First-principles data

According to PBEsol, a sheet of Sn2Pt2Se5S3 (remark: doubtful: the reference from which the result counts may be unsound) has an ionization energy of 5.36 eV. According to LDA, Al1 Na1 S1 Se1 [R3m] has a mean electron mass of 0.37 m_e.